hydroxylated α-cristobalite SiO<sub>2</sub>(101) (single silanols, 4.9 OH/nm²), reaction O-GaMe2* + tBuOH → O-GaMe(OtBu)* + CH4 (co-reactant's ligand exchange; following O-H* + GaMe3 → O-GaMe2* + CH4; the grafted Ga is bonded to one O and one OH of the surface), in-plane supercell area of 1.63 nm²
functional: HSE06-D3(BJ)//r2SCAN+rVV10 with a ωB97M-V cluster correction
remark: not checked against measurements
adsorption energy before reaction (negative if bound): -1.02 eV
reaction energy (from the separated reactants to the separated products): -0.69 eV
reaction energy (from the separated reactants to the adsorbed products, before desorption): -0.97 eV
desorption energy of the gaseous product: 0.28 eV

silicon (100)-(2×1) with a single chlorine on each dimer atom, etch step (*Si)SiCl3 + Br(g) → *Si• + SiBrCl3(g) (Br• breaking the last Si-Si back bond; once the site has reacted with 2 Cl2), surface area of 1.18 nm² per cell
functional: HSE06-D3(BJ)//r2SCAN+rVV10 with a ωB97M-V cluster correction
remark: not checked against measurements; includes the strain of a crowded layer; without the halogen atom's spin-orbit coupling
adsorption energy before reaction (negative if bound): -0.22 eV

pristine β-Si<sub>3</sub>N<sub>4</sub>(10-10), etch step COF2(g) → COF (on 1 N) + F (on 1 Si) (COF2 breaking its C-F bond), simulation cell of 1.32 nm²
functional: r2SCAN+rVV10
remark: not checked against measurements
adsorption energy before reaction (negative if bound): -1.02 eV
reaction energy (from the separated reactants to the product): -2.04 eV

H-terminated Ge(111) with one H per top-layer Ge atom, etch step I(g) → I (on its neighbour Ge), with the surface's Ge-Ge parted (the first reaction of I• near the Ge-Ge back bond of (*Ge)GeI3; once the site has reacted with 2 HI), surface area of 1.25 nm² per cell
functional: HSE06-D3(BJ)//r2SCAN+rVV10
remark: not checked against measurements; without the halogen atom's spin-orbit coupling
adsorption energy before reaction (negative if bound): -0.74 eV

fluorinated α-Al<sub>2</sub>O<sub>3</sub> (0001) surface with an F coverage of 10.2 nm⁻², ligand transfer F* + BBr3 → Br* + BFBr2, which hands Br to a top Al atom (originally bonded to 2 O and 2 F), surface area of 1.37 nm² per cell
functional: ωB97M-V//r2SCAN+rVV10
remark: not checked against measurements; the starting site has a lower form
adsorption energy before reaction (negative if bound): -0.61 eV
reaction energy (from the separated reactants to the separated products): -0.55 eV
reaction energy (from the separated reactants to the adsorbed products, before desorption): -1.04 eV
desorption energy of the gaseous product: 0.49 eV